First-principles data

Formula, Symmetry, Case, Method, Remark, Result
barium chromium fluoride BaCrF6, Fm-3m, "spin spiral, turn angle 120°", HSE06, "doubtful: the cells may be in different spin or electronic states, so their differences needn't come from the stated change", highest spin magnetic moment among all atomic sites 1.635 μ_B
cobalt indium sulfide CoIn2S4, I-4, -, v2-sregTM, -, highest spin magnetic moment among all atomic sites 2.292 μ_B
calcium vanadium oxide Ca2VO4, Pbam, "AFM, alternating (010) planes", rMS-RPBEl, -, highest spin magnetic moment among all atomic sites 1.010 μ_B
Cs2CuVO4, Cmc21, -, r2SCAN, -, highest spin magnetic moment among all atomic sites 0.000 μ_B
K2H4CoS2O10, P-1, -, N12, -, highest spin magnetic moment among all atomic sites 2.576 μ_B
tantalum manganese oxide Ta3MnO8, Cm, keeping the V3MnO8 lattice, HSE06, -, highest spin magnetic moment among all atomic sites 3.872 μ_B
CrAsS4, -, sheet, HSE06, -, highest spin magnetic moment among all atomic sites 2.819 μ_B
ScMnCl5, C2/c, spins up-up-down-down, PBEsol+U, -, highest spin magnetic moment among all atomic sites 4.405 μ_B; E − E(FM start) -1.040 meV per Mn atom
V9O17, P-1, "+1.5% biaxial strain in the (001) plane, other dimensions held", HSE06, "doubtful: the cells may differ in a second way, such as a distortion that only some of them made, so their differences needn't come from the stated change", highest spin magnetic moment among all atomic sites 1.444 μ_B
intermetallic RuIr3Co4, C2/m, "spin spiral, turn angle 120°", PBEsol, -, highest spin magnetic moment among all atomic sites 0.562 μ_B; N(E) within ~0.4 eV of EF 1.636 states/eV per atom
strontium silver iron fluoride SrAgFeF6, P-31c, -, PBE+U, -, highest spin magnetic moment among all atomic sites 4.430 μ_B
La6IrO12, R-3, +3% biaxial strain in the (0001) plane, mBEEF, -, highest spin magnetic moment among all atomic sites 1.589 μ_B
C14H16Cu2N8S4, P-1, at 1 GPa, HLE16, -, highest spin magnetic moment among all atomic sites 0.330 μ_B
Mg2MnCl6, C2/m, spins alternating (010) planes, HSE06, -, highest spin magnetic moment among all atomic sites 4.567 μ_B
neptunium telluride Np2Te5, P42/nmc, -, PBEsol, "doubtful: the k-mesh, or the interpolation on it, may be too coarse", highest spin magnetic moment among all atomic sites 3.440 μ_B
intermetallic TaMnCo2, P4/mmm, up-up-down spin configuration, PBEsol, -, highest spin magnetic moment among all atomic sites 1.733 μ_B; N(E) within ~0.4 eV of EF 1.144 states/eV per atom; spin polarisation of the electronic states near the Fermi level -2.99 %
barium titanium ruthenium oxide Ba4TiRu3O12, R-3m, under 2.5 GPa pressure, r2SCAN, -, highest spin magnetic moment among all atomic sites 1.126 μ_B
barium lanthanum iron oxide BaLaFe4O7, I-4, -, r2SCAN, -, highest spin magnetic moment among all atomic sites 3.724 μ_B
chromium platinum fluoride CrPtF6, P-1, "AFM, alternating (100) planes", r2SCAN, -, highest spin magnetic moment among all atomic sites 2.836 μ_B
nickel(II) metaborate, C2/c, +−+− spin arrangement, WC, -, highest spin magnetic moment among all atomic sites 1.574 μ_B; total energy relative to the ferromagnetically initialised calculation -0.628 meV per Ni atom
strontium palladium iron fluoride SrPdFeF6, P-31c, -, PBE+U, -, highest spin magnetic moment among all atomic sites 4.420 μ_B
WTi3O8, Immm, -, HSE06, -, highest spin magnetic moment among all atomic sites 1.073 μ_B
Rb2VBr2I4, I4/mmm, -, TASK, -, highest spin magnetic moment among all atomic sites 1.478 μ_B
lithium magnesium iron oxide LiMgFeO3, Imm2, [001] axis strained uniaxially by -0.75%, LMBJ, -, highest spin magnetic moment among all atomic sites 4.089 μ_B